Simulation summary

## Ba2MnRuO6 [C2/m]
r2SCAN+U shifted to the HSE06 gap results
n(0): 2.55
electronic dielectric constant: 6.51
589 nm refractive index: 2.69
long-wavelength birefringence: 0.228
birefringence at a wavelength of 589 nm: 0.651
lowest photon energy with direct absorption coefficient α_dir ≥ 1 μm⁻¹: 1.46 eV